Computed values

vanadium disilicide [P6₂22, #180], freestanding nanowire (growth direction [0001], diameter 0.82 nm), wire stoichiometry V₉Si₁₈, 27 atoms in the 1D unit cell
functional: r2SCAN
remark: magnetic here, unlike the bulk, perhaps spuriously
g(E_F), electronic density of states per atom at the Fermi level: 0.388 states/(eV atom)

beta-gallium sesquioxide [C2/m, #12], complex of a lithium interstitial defect and a substitutional zinc impurity at the gallium site, charge +2, spin 1, on the Ga site with 4 O at a mean 1.84 Å, about Cs symmetry, nucleus: Ga with 4 O at 1.82 to 1.89 Å, 1.89 Å from the atom with the most spin, mean of 2 alike
functional: DD-PBE0 on HSE06 geometries
C_Q(⁶⁹Ga): 25.4 MHz
net unpaired spin inside the atomic Voronoi polyhedron: -0.006 electrons

Si(111), with one Cl on each top Si atom, etch step Cl(g) → Cl (on the site's own Si), with the surface's Si-Si and Si-Si (the named bond) parted, and Si-Cl formed (the first reaction of Cl• near the Si-Si back bond of (*Si)2SiCl2; once the site has reacted with 1 Cl2), 1.15 nm² cell
functional: RPBE//r2SCAN+rVV10
remark: not checked against measurements; an adsorbed atom starts beneath the surface; includes the strain of a crowded layer; without the halogen atom's spin-orbit coupling
E_ads of the reactant prior to reaction (more negative = stronger binding): -0.22 eV

polar orthorhombic (Pca21) ZrO2 with Ge on 3.12% of the cation sites and Ce on 3.12% of the cation sites, stress-free, one quasi-random Zr30GeCeO64 cell, lowest unconstrained path found for polarization reversal in 32 formula units
functional: r2SCAN
remark: not checked against measurements
ΔE_sw (switching barrier): 11.8 meV per formula unit

bare Cu(111), Cl atom (in Cl3W; bonded to W; one of 3 alike) of the adsorbed product of the step WCl4* → WCl3* + Cl* (earlier: WCl5 dissociates at its bond to Cl), coverage 1.14 per nm²
functional: PBEsol ΔSCF on r2SCAN+rVV10 geometries
remark: not checked against measurements; the product may have lower forms
Cl 2p3/2 binding energy shift relative to Cl bonded to H in gas-phase HCl (work function of the adsorbate-free surface added): -3.67 eV

α-cristobalite SiO₂(101) with 4.9 OCH₃ per 100 Å², etch step (*O)3Si(OCH3) + HCl(g) → (*O)3SiCl + CH3OH(g) (HCl replacing OCH3), 1.63 nm² slab model
functional: RPBE//r2SCAN+rVV10
remark: r2SCAN+rVV10 missed its lab check on barriers
activation energy E_a with respect to the adsorbed reactant state: 1.63 eV
transition-state energy minus the sum of the isolated reactant energies: 1.70 eV
reverse barrier from the adsorbed products: 1.39 eV
ΔE_overall (maximum of later-state minus earlier-state energy, incl. desorption): 1.70 eV

SiCl₃CH₃_ads → CH₃_ads + SiCl₃_ads on ScSi(010) (Sc/Si-term., c < a < b)
functional: r2SCAN+rVV10//rev-vdW-DF2
remark: not checked against measurements
reaction energy for separately adsorbed reactants and products: -1.32 eV

α-AlF₃(01-12) at its sixfold-coordinated site, reaction Al* + F* + CH3COOH(g) → Al(CH3COO)* + HF(g) at a top Al atom (originally bonded to 6 F), A = 1.92 nm² per surface cell
functional: HSE06-D3(BJ)//r2SCAN+rVV10
remark: not checked against measurements
reaction energy ΔE for taking up the ligand: -1.21 eV

CaF2 [Fm-3m], La on Ca's site next to a vacancy of Ca, in its lowest form at each charge
functional: HSEsol
remark: not checked against measurements
(0/−) defect level above the top of the valence band: 1.46 eV
pressure coefficient of the energy separation from the VBM up to the (0/-1) level: 33 meV/GPa
pressure coefficient of the (0/-1) transition level relative to the conduction band, as depth below the CBM: 36 meV/GPa

reaction [TiO(C₄H₆O₆)(H₂O)₄]²⁺ ⇌ [Ti(C₄H₅O₆)(OH)₂(H₂O)₂]⁺ + H₂O + H⁺ in aqueous solution, ligand, in any protonation state: L-tartrate
functional: PBE0-D3(BJ)/SMD//B3LYP-D4 with 12 explicit outer waters
remark: the same calculation in ωB97M-V/SMD missed its lab check; the method's mean absolute error on like measurements is 2.2 log units
acid dissociation exponent at 25 °C: -3.3

amorphous In-Ga-Zn oxide (In:Ga:Zn = 2:1:2), O atom (bonded to 1 In, 1 Ga and 1 Zn; 3.73 Å from the defect) at an O vacancy holding one H (charge -1; as H on metal; the missing O was bonded to 2 In and 2 Zn; nearest metals In at 2.0 Å, Zn at 2.0 Å, In at 2.1 Å, Zn at 2.3 Å and Ga at 3.4 Å)
functional: r2SCAN
remark: such values missed their lab check; a learned potential made the glass; it may ionize in a larger cell; metals trap two of the electrons, and in HSE06 such forms are almost never as stable as charge +1
¹⁷O quadrupole coupling constant (C_Q): 3.70 MHz
quadrupolar asymmetry parameter η_Q: 0.49

ZrSiO4 [I41/amd], P on Si's site next to interstitial H, charge -1, spin 1/2, about C1 symmetry, nucleus: O with 1 Si at 1.61 Å and 2 Zr at 2.19 to 2.23 Å, 2.23 Å from the atom with the most spin
functional: HSE06
remark: this charge is never the stable one
isotropic ¹⁷O HFCC: 6.14 MHz
anisotropic ¹⁷O hyperfine coupling constant b (A∥ = a + 2b): -1.69 MHz
net unpaired spin inside the atomic Voronoi polyhedron: 0.041 electrons
spin-up minus spin-down s occupation in the atom's PAW sphere: -0.001 electrons
l = 1 component of the spin population in the atom's PAW sphere: 0.001 electrons

4H-carborundum [P6₃mc, #186], complex of a substitutional chlorine impurity at the carbon site and a substitutional boron impurity at the silicon site, 4H polytype, charge +1, spin 1/2, on the hexagonal site of C and the quasi-cubic site of Si, about C1 symmetry, nucleus: Si with 4 C at 1.87 to 1.90 Å, 3.14 Å from the atom with the most spin
functional: r2SCAN on HSE06 geometries
remark: rough, as it's sensitive to the k-mesh; the isotropic part lacks core polarization
Fermi-contact hyperfine coupling a for silicon-29: -24.6 MHz
anisotropic part b of the silicon-29 hyperfine interaction (where A∥ = a + 2b): -1.32 MHz

Zr₂Al₂O₇ glass, one H2 molecule, single-cell bottleneck, center-to-nearest-atom distance 1.78 Å in the pristine glass, closest approach 1.82 Å between H and O
functional: r2SCAN+rVV10
remark: not checked against measurements; a learned potential made the glass; for the intact gas, which may also react with the glass; the gas only turns or shifts at the saddle
energy barrier for permeation from the gas phase to the highest saddle point on the most favourable path through the glass: 2.26 eV
migration barrier from the lowest-energy site to the highest saddle point on the most favorable path through the glass: 2.24 eV
ZPE-corrected minus uncorrected permeation barrier: 0.25 eV

amorphous In-Ga oxide (In:Ga = 2:1), In atom (bonded to 5 O; 2.63 Å from the defect) at interstitial H (charge -1; as a hydroxyl; nearest metals In at 2.6 Å, In at 2.6 Å, In at 2.8 Å, In at 2.9 Å and In at 3.3 Å)
functional: r2SCAN
remark: such values missed their lab check, which had only other elements; a learned potential made the glass; metals trap two of the electrons, and in HSE06 such forms are almost never as stable as charge +1
nuclear quadrupole interaction constant C_Q(¹¹⁵In): 338 MHz
quadrupolar asymmetry parameter η_Q: 0.25

clean Ir(111) surface, gain peak (mostly the Ge-H stretch of GeH3 bonded to Ir) in the infrared difference spectrum (after less before, reacting groups only, field normal to the surface, 20 cm-1 line width) of the step GeH4 → GeH3* + H*, A_cell = 1.0 nm²
functional: r2SCAN+rVV10
remark: such values missed their lab check in r2SCAN+rVV10; the product may have lower forms
harmonic normal-mode frequency: 2090 cm⁻¹

rock-salt magnesium monoxide, complex of a substitutional titanium impurity at the magnesium site and a substitutional fluorine impurity at the oxygen site, ground-state structure at each charge state q
functional: HSE06
remark: the pair may not be bound; the supercell may bias an open shell's anisotropy; not checked against measurements
minimum dE_f/dε over defect orientations for biaxial tensile strain in the (001) plane, q = +2, E_F at the VBM: -104 meV/%
(dE_f/dε_∥)_max over orientations, (001) biaxial strain, tension positive, q = +2, E_F = E_VBM: -74 meV/%
strain derivative of the defect formation energy for uniaxial stress along [110] (tensile strain positive), charge state +2, E_F at the VBM, minimum over defect orientations: -50 meV/%
strain coefficient of the formation energy (tension positive) for uniaxial loading along [110] with free lateral relaxation, most positive over orientations, charge +2, Fermi level at E_V: -35 meV/%

reaction CNH* → NH* + C* on Al-terminated D023-ZrAl3(110)
functional: rev-vdW-DF2
C–N distance in the transition state, breaking bond: 2.05 angstrom
magnitude of the imaginary frequency at the transition state in the rigid-slab approximation: 415 cm⁻¹
net atomic Bader charges summed over the adsorbate in the transition state: -3.22 e
zero-point energy contribution to the forward activation barrier: -0.08 eV

formation of cyclo[C(CHC)CHCHCHCH]* and H* from cyclo[C(CHCH)CHCHCHCH]* on the RuAl(110) facet with Al/Ru termination
functional: rev-vdW-DF2
remark: not checked against measurements
reaction energy for separately adsorbed reactants and products: -0.06 eV

reaction of Ta(CH₃O)₃(NH₂)₂ with NH₃ to form Ta(CH₃O)₂(NH₂)₃ and CH₃OH in the gas phase
functional: transition-state theory with Eckart tunneling on r2SCAN-D4//ωB97X-D3(BJ)
remark: the same calculation in ωB97M-V missed its lab check on rates
log10 of the bimolecular rate constant in cm³/(molecule·s) at 100 °C (high-pressure limit): -18.8
log10 of the bimolecular rate constant in cm³/(molecule·s) at 200 °C (high-pressure limit): -17.6
log10 of the bimolecular rate constant in cm³/(molecule·s) at 300 °C (high-pressure limit): -16.8
log10 of the bimolecular rate constant in cm³/(molecule·s) at 400 °C (high-pressure limit): -16.2

corundum (aluminum(III) oxide), nickel interstitial defect, charge +3, spin 1/2, about Ci symmetry, nucleus: O with 4 Al at 1.89 to 2.09 Å and 1 Ni at 1.98 Å, 1.98 Å from the atom with the most spin, mean of 2 alike
functional: HSE06
isotropic ¹⁷O HFCC: -49.4 MHz
anisotropic ¹⁷O hyperfine coupling constant b (A∥ = a + 2b): -20.1 MHz
¹⁷O C_Q: 2.39 MHz
electric field gradient asymmetry parameter: 0.56
net unpaired spin inside the atomic Voronoi polyhedron: 0.107 electrons
spin-up minus spin-down s occupation in the atom's PAW sphere: 0.006 electrons

amorphous phase of In-Ga-Zn-O with 1:3:6 cation stoichiometry, O atom (neighbours Zn at 1.95 Å (which has 4 O), Ga at 1.96 Å (3 O), Zn at 1.98 Å (4 O), In at 2.21 Å (5 O); 3.21 Å from the defect) at an O vacancy (charge 0; the missing O was bonded to 1 Ga and 2 Zn; nearest metals Zn at 1.3 Å, Ga at 1.6 Å, Ga at 2.8 Å, Zn at 2.9 Å and Zn at 3.4 Å), broadening width 1 eV, energies corrected to reproduce the experimental peak in ZnO
functional: r2SCAN with half a core hole
remark: such values missed their lab check; a learned potential made the glass
O K-edge absorption threshold (taken at a cross-section of 0.25 Mb): 532.10 eV
centre of gravity of the oxygen K-edge X-ray absorption spectrum over 528–548 eV: 538.81 eV
X-ray energy at which the O K-edge absorption has its only peak: 537.4 eV

one Sr atom on a substrate-free 1T-ZrS₂ single layer with an isolated S vacancy in the upper atomic plane of S, saddle-point geometry for through-sheet diffusion
functional: r2SCAN+rVV10
z − z_mid, with z_mid the mid-plane of the sheet: 0.84 angstrom
Bader charge of Sr: 1.42 e
local magnetic moment on the Sr atom from Hirshfeld partitioning: 0.00 μ_B
net spin magnetization: 0.0 μ_B
minimum Sr–S separation: 2.67 angstrom
minimum Sr–Zr separation: 3.04 angstrom

amorphous phase of In-Ga-Zn-O with 1:4:1 cation stoichiometry, O atom (bonded to 3 Ga; 3.05 Å from the defect) at an O vacancy (charge +2; the missing O was bonded to 3 Ga; nearest metals Ga at 1.6 Å, Ga at 2.3 Å, Ga at 3.0 Å, Ga at 3.2 Å and Ga at 3.3 Å)
functional: HSE06 on r2SCAN geometries
remark: such values missed their lab check; a learned potential made the glass; includes a lasting rearrangement of the glass
¹⁷O quadrupole coupling constant (C_Q): 5.65 MHz